r2SCAN+rVV10 with HSE06 band edges run on P6_3/mmc WSe2(0001)/R-3m Sr3V2O8(0001) interface finished: barrier height for holes going from WSe2 to Sr3V2O8 = 0.805 eV, barrier height for electrons going from Sr3V2O8 to WSe2 = -3.01 eV
r2SCAN+rVV10 with HSE06 band edges run on R-3 ZnSnF6(01-12)/Cmc2_1 Ge2ON2(100) interface, fit 2 finished: barrier height for holes going from ZnSnF6 to Ge2ON2 = -1.96 eV, barrier height for electrons going from Ge2ON2 to ZnSnF6 = -0.0900 eV
r2SCAN+rVV10 with HSE06 band edges run on P-3m1 TiS2(0001) on P63mc CdSe(0001)A finished: barrier height for holes going from TiS2 to CdSe = -0.0303 eV, barrier height for electrons going from CdSe to TiS2 = -0.873 eV
r2SCAN+rVV10 with HSE06 band edges run on F-43m InSb(110) on P31c Si3N4(10-10) finished: barrier height for holes going from InSb to Si3N4 = 1.98 eV, barrier height for electrons going from Si3N4 to InSb = -4.08 eV
r2SCAN+rVV10 with HSE06 band edges run on I4/mmm Ba2HfS4(001)/I4/mcm Ba3SiO5(001) interface finished: barrier height for holes going from Ba2HfS4 to Ba3SiO5 = -0.369 eV, barrier height for electrons going from Ba3SiO5 to Ba2HfS4 = -3.69 eV
r2SCAN+rVV10 with HSE06 band edges run on Fm-3m RbI(110)/Ia-3 Y2O3(110) interface finished: barrier height for holes going from RbI to Y2O3 = 0.193 eV, barrier height for electrons going from Y2O3 to RbI = -0.880 eV
r2SCAN+rVV10 with HSE06 band edges run on I-42d ZnSnAs2(110)/Fm-3m Li2Se(110) interface finished: barrier height for holes going from ZnSnAs2 to Li2Se = 1.65 eV, barrier height for electrons going from Li2Se to ZnSnAs2 = -1.39 eV
r2SCAN+rVV10 with HSE06 band edges run on R-3m SnSb2Te4(0001)/Fm-3m CaF2(111) interface finished: barrier height for holes going from SnSb2Te4 to CaF2 = 4.81 eV, barrier height for electrons going from CaF2 to SnSb2Te4 = -4.46 eV
r2SCAN+rVV10 with HSE06 band edges run on I-4 ZnIn2Te4(100)/Pa-3 RuSe2(100) interface finished: barrier height for holes going from ZnIn2Te4 to RuSe2 = 0.499 eV, barrier height for electrons going from RuSe2 to ZnIn2Te4 = 0.719 eV
r2SCAN+rVV10 with HSE06 band edges run on P4mm BaTiO3(100)/Pm-3m SrTiO3(110) interface, fit 4 finished: barrier height for holes going from BaTiO3 to SrTiO3 = 0.257 eV, barrier height for electrons going from SrTiO3 to BaTiO3 = 0.206 eV; vs measured: the interface of SrTiO3 with BaTiO3: valence band offset = 0 eV (in size)
r2SCAN+rVV10 with HSE06 band edges run on P63mc AlN(11-20) on P-4m2 Ga2AsP(100) [zincblende (110)] finished: barrier height for holes going from AlN to Ga2AsP = -2.31 eV, barrier height for electrons going from Ga2AsP to AlN = 1.58 eV
r2SCAN+rVV10 with HSE06 band edges run on R3m BaTiO3(11-20)/I4/mmm Bi2O2Se(103) interface finished: barrier height for holes going from BaTiO3 to Bi2O2Se = -1.82 eV, barrier height for electrons going from Bi2O2Se to BaTiO3 = 0.902 eV